DFT results

[DFT-r2SCAN] elemental rhodium (Fm3̄m), freestanding 1.76-nm-thick (111)-oriented thin film, slab of 8 atomic layers, ordered O adlayer (8 atoms/nm²) on the top surface, 300 K, transport along [12̄1] (remark: not checked against measurements; magnetic here, unlike the bulk, perhaps spuriously; functionals differ widely on its moments; for the clean film: the relaxation wasn't fully converged; for the clean film: its moments are unsure): fraction of the adsorbate-free film's ballistic conductance along the same lattice direction = 0.879
[DFT-r2SCAN] molybdenum (Im3̄m), freestanding 0.63-nm-thick (100)-oriented thin film, slab of 4 atomic layers, ordered H adlayer (10.1 atoms/nm²) on the top surface, 300 K, transport along [001] (remark: not checked against measurements; for the clean film: magnetic here, unlike the bulk, perhaps spuriously; for the clean film: functionals differ widely on its moments): fraction of the adsorbate-free film's ballistic conductance along the same lattice direction = 0.898
[DFT-r2SCAN] nickel monoaluminide (Pm3̄m), freestanding 0.72-nm-thick (100)-oriented thin film, 5 atomic layers thick, Al-terminated top and bottom, top side covered with 6.1 ordered F adatoms per nm², current in the [010] direction at 300 K (remark: not checked against measurements; for the clean film: a slightly lower magnetic state may exist): fraction of the adsorbate-free film's ballistic conductance along the same lattice direction = 0.632
[DFT-r2SCAN] molybdenum monophosphide (P6̄m2), freestanding 0.8-nm-thick (0001)-oriented thin film, 5 atomic layers thick, Mo-terminated top and bottom, top side covered with 5.5 ordered N adatoms per nm², current in the [11̄00] direction at 300 K (remark: not checked against measurements; for the clean film: magnetic here, unlike the bulk, perhaps spuriously; for the clean film: functionals differ widely on its moments): fraction of the adsorbate-free film's ballistic conductance along the same lattice direction = 0.567
[PBEsol + non-self-consistent spin-orbit coupling on rescaled r2SCAN geometries] Ir (Fm-3m), free-standing 1.09 nm thick (110) film, 8 atomic layers, with 9.5 F atoms/nm² adsorbed in an ordered layer on the top face, 300 K, current along [1-10] (remark: not checked against measurements; functionals differ widely on its moments; for the clean film: a lower magnetic state may have been missed): fraction of the adsorbate-free film's ballistic conductance along the same lattice direction = 0.951
[DFT-r2SCAN] cobalt monosilicide (P2₁3), freestanding 1.1-nm-thick (100)-oriented thin film, ordered adsorption of 5.2 O atoms per nm² on the upper surface of a film 20 atomic layers thick, both surfaces ending in Co/Si and cut 0.87 Å above the next Co/Si layer, current flow at 300 K along the in-plane <100> direction that conducts better (remark: not checked against measurements; magnetic here, unlike the bulk, perhaps spuriously; for the clean film: functionals differ widely on its moments): fraction of the adsorbate-free film's ballistic conductance along the same lattice direction = 0.809
[RPBE on rescaled r2SCAN geometries] moly disilicide (I4/mmm), freestanding 0.78-nm-thick (001)-oriented thin film, atomic layers: 6, termination: Si on Mo (both surfaces), as-cut outer layer spacing: 1.29 Å, adsorbate: N (ordered, top surface), coverage: 9.7 atoms/nm², temperature: 300 K, current direction: [010] (remark: not checked against measurements; for the clean film: very sensitive to the Fermi level): fraction of the adsorbate-free film's ballistic conductance along the same lattice direction = 1.50
[PBEsol on rescaled r2SCAN geometries] nickel disilicide (Fm3̄m), freestanding 0.62-nm-thick (111)-oriented thin film, atomic layers: 6, termination: Si on Ni (both surfaces), as-cut outer layer spacing: 0.78 Å, adsorbate: O (ordered, top surface), coverage: 8 atoms/nm², temperature: 300 K, current direction: [101̄] (remark: not checked against measurements; for the clean film: a slightly lower magnetic state may exist): fraction of the adsorbate-free film's ballistic conductance along the same lattice direction = 0.664
[RPBE on rescaled r2SCAN geometries] TiSi2 (Fddd), free-standing 1.07 nm thick (001) film, with a the shortest axis and c the longest, 5 atomic layers, with 5.1 O atoms/nm² adsorbed in an ordered layer on the top face, 300 K, current along [100] (remark: not checked against measurements; for the clean film: functionals differ widely on its moments): fraction of the adsorbate-free film's ballistic conductance along the same lattice direction = 0.974
[PBEsol on rescaled r2SCAN geometries] ruthenium monoaluminide (Pm3̄m), freestanding 1.9-nm-thick (110)-oriented thin film, slab of 9 atomic layers, ordered N adlayer (7.9 atoms/nm²) on the top surface, 300 K, transport along [11̄0] (remark: not checked against measurements; for the clean film: functionals differ widely on its moments): fraction of the adsorbate-free film's ballistic conductance along the same lattice direction = 0.773